DFT results

Calculations on W2Mo2S7Te in P3m1 with r2SCAN+D3(BJ) yield a calculated gap between filled and empty levels of 0.046 eV.

With PBE, we obtain for a niobium substitutional on tungsten in cubic WReO6 in Fm-3m (1 in 4) (remark: doubtful) a density of states within about 0.4 eV of the Fermi level of 0.141 states/eV per atom.

Calculations on the neutral oxygen vacancy in gahnite (zinc aluminate) (28-atom cell, from the pure elements) with SevenNet-l3i5 (machine-learned potential) yield a defect formation energy of 6.25 eV.

Calculations on the (001) facet of high-temperature barium germanate (19.3 Å film) with LDA yield an electron affinity of 2.17 eV.

Calculations on the (110) surface of CoCuAl2 in P4/mmm (6.0 Å film) with SevenNet-0 (machine-learned potential) yield a surface energy of 1.38 J/m².

Calculations on arsenopyrite-type RuSbS with MACE-MPA-0 (machine-learned potential) yield a volume of 18.8 Å³ per atom.

Calculations on a sheet of SnGeS2 in P21/m (1 layer) with HSE06@PBE yield a calculated band gap of 1.46 eV.

Calculations on the (001) surface of CoFe in Imma (15.9 Å film) with PBE (remark: doubtful: it includes the strain energy of another functional's geometry) yield a surface energy of 2.24 J/m².

With PBE, we obtain for the (10-11) facet of mitrofanovite Pt3Te4 in R-3m (6.9 Å film) a surface energy of 0.58 J/m².

Calculations on the (111) facet of bcc iron (7.4 Å film) with PBE yield a spin polarisation near the Fermi level of -8.34 % and a largest spin moment on one atom of 2.791 μB.

With PBEsol, we obtain for the (0001) facet of alpha-gallia (4.5 Å film) a surface energy of 1.19 J/m².

Calculations on a sheet of WMoS2Te2 in Cm (2 layers) with HSE06@PBE yield an ionization potential of 5.15 eV.